First-principles data

NaLi3H4 (Pm-3m, no. 221) / PET-OMAD-S (machine-learned potential) / B0: 39 GPa
Sb2Se2Te (R-3m, no. 166), freestanding sheet, 3-layer slab / HSE03 / calculated direct gap Eg,dir: 0.524 eV
B4C2SeS, freestanding sheet / LDA (remark: doubtful) / valence band maximum below the vacuum level: 4.28 eV
InLiO(110) (P4/mmm, no. 123), 10.7 Å slab / PBEsol (remark: doubtful: it includes the strain energy of another functional's geometry) / specific surface energy: 0.54 J/m²